Simulation summary

1. an O vacancy near the interface of amorphous HfO2 on amorphous Al2O3, 0.1 Å into the amorphous Al2O3 from interface 1: hybrid DFT (HSE06) (remark: one site in one model; a metastable level; the glass itself may hold the carrier; this method missed its lab check) ε(0/-1) − E_VBM, a-HfO2 4.88 eV
2. gas-phase reaction Ru(C2H5)Cp(CO)2 + SiF(OH)(OSiH3)2 → Ru(OSiF(OSiH3)2)Cp(CO)2 + C2H6, second reactant: a molecular model of a silanol beside a fluoride; surface modeled: silica: PBE0-D3(BJ)//ωB97X-D3(BJ) (remark: not checked against measurements; one step's saddle wasn't found in DFT) H(TS) − ΣH(isolated starting reactants) at 298 K for step 1 of 2 on the singlet path 112.4 kJ mol⁻¹